| Compound | Symmetry | System | Theory | Remark | Distance from the Si atom to its nearest neighbour, As (charge +4) [Å] |
|---|---|---|---|---|---|
| ordered In₀.₂₅Al₀.₇₅As | P4̄3m | Si at an interstitial site, alloy with an ordered atomic arrangement | DD-RSH-CAM | the guest may have taken a host atom's site | 2.36 |